Computed values

1. amorphous Ta$_{2}$O$_{5}$ surface bearing 4.7 OH groups per nm², reaction O-H* + Ru(PhEt)(Et-chd) → O-Ru(PhEt)(Et-chd·H)* (Ru(PhEt)(Et-chd) = (1-ethyl-1,4-cyclohexadiene)(ethylbenzene)ruthenium), 1.27 nm² supercell: r2SCAN+rVV10 (remark: a structure isn't fully relaxed; one patch of a glass that a learned potential made; the path runs on past a lower product; the slab has a lower form) length of the new H-C bond in the product 1.09 angstrom, length of the new Ru-O bond in the product 2.37 angstrom
2. amorphous TiO$_{2}$ surface bearing 4.1 OH groups per nm², reaction O-H* + Ru(C6H6)(chd) → O-Ru(C6H6)(chd·H)* (Ru(C6H6)(chd) = (benzene)(1,3-cyclohexadiene)ruthenium), 1.46 nm² supercell: r2SCAN+rVV10 (remark: one patch of a glass that a learned potential made) length of the new H-C bond in the product 1.09 angstrom, length of the new Ru-O bond in the product 2.04 angstrom
3. amorphous Si$_{3}$N$_{4}$ with F and NH surface densities of 4.3 and 4.3 nm⁻², respectively, reaction N-H* + Ru(tmm)(CO)3 → N-Ru(CO)3(tmm·H)* (Ru(tmm)(CO)3 = tricarbonyl(trimethylenemethane)ruthenium), 1.16 nm² supercell: r2SCAN+rVV10 (remark: its edge-sharing tetrahedra may be unusually reactive; one patch of a glass that a learned potential made; the slab has a lower form) length of the new H-C bond in the product 1.09 angstrom, length of the new Ru-N bond in the product 2.15 angstrom
4. model SiOCH: methylated a-SiO$_{2}$, 2.8 Si-CH$_{3}$ nm⁻², 1.4 OH nm⁻², reaction O-H* + Ru(C6H6)(chd) → O-Ru(C6H6)(chd·H)* (Ru(C6H6)(chd) = (benzene)(1,3-cyclohexadiene)ruthenium), 1.45 nm² supercell: r2SCAN+rVV10 (remark: one patch of a glass that a learned potential made; the slab may have a lower form) length of the new H-C bond in the product 1.09 angstrom, length of the new Ru-O bond in the product 2.11 angstrom
5. amorphous Si$_{2}$N$_{2}$O (1.7 NH$_{2}$/nm², 3.4 OH/nm², 3.4 NH/nm²), reaction O-H* + Ru(tmm)(CO)3 → O-Ru(CO)3(tmm·H)* (Ru(tmm)(CO)3 = tricarbonyl(trimethylenemethane)ruthenium), 1.18 nm² supercell: r2SCAN+rVV10 (remark: its edge-sharing tetrahedra may be unusually reactive; one patch of a glass that a learned potential made; the slab has a lower form) length of the new H-C bond in the product 1.09 angstrom, length of the new Ru-O bond in the product 2.10 angstrom
6. amorphous WO3 with 4.1 OH per nm² (a model of tungsten's native oxide), reaction O-H* + Ru(dmbd)(CO)3 → O-Ru(CO)3(dmbd·H)* (Ru(dmbd)(CO)3 = tricarbonyl(2,3-dimethylbutadiene)ruthenium), 1.46 nm² cell: r2SCAN+rVV10 (remark: one patch of a glass that a learned potential made) length of the new H-C bond in the product 1.08 angstrom, length of the new Ru-O bond in the product 2.18 angstrom
7. Si(100)-(2×1), with one H on each dimer atom, reaction Si-H* + Ru(C6H6)(chd) → Si-Ru(C6H6)(chd·H)* (Ru(C6H6)(chd) = (benzene)(1,3-cyclohexadiene)ruthenium), 1.18 nm² cell: r2SCAN+rVV10 length of the new H-C bond in the product 1.09 angstrom, length of the new Ru-Si bond in the product 2.49 angstrom
8. otherwise H-covered diamond(111), reaction CH3* → CH2* + H* (decomposition of an adsorbed fragment; the group's H moves to a surface C atom that is two bonds from its site) at two neighbouring top atoms (C-CH3 and bare C), 0.88 nm² supercell: r2SCAN+rVV10 length of the newly formed H–C bond in the product 1.11 angstrom
9. otherwise H-covered 4H-SiC(11-20), reaction PH2* → PH* + H* (decomposition of an adsorbed fragment; the group's H moves to a surface C atom that is bonded to its site) at two bonded surface atoms (Si-PH2 and bare C), 1.07 nm² cell: r2SCAN+rVV10 H-C bond length of the newly formed bond in the product 1.10 angstrom